Calculated properties

compound; space group; system; method; remark; result
Mg2LaZn3; P6/mmm; Cd_{Mg} defect, 1 in 12; vdW-DF2; -; ΔE_sub 0.2 eV
ordered Sr0.5Ca0.5Si2; P-3m1; (11-20) slab, 5.9 Å film; r²SCAN; doubtful; WF 3.7 eV
Zr2MoB6; P6/mmm; Hf_{Zr} defect, 1 in 12; LDA; doubtful: it includes the strain energy of another functional's geometry; ΔE_sub 0.0 eV
Ir3Ni; I4/mmm; -; HISS+SOC; -; "density of states within about 0.2 eV of the Fermi energy 0.755 states/eV per atom; Fermi velocity averaged over the Fermi surface 4.292 10⁵ m/s"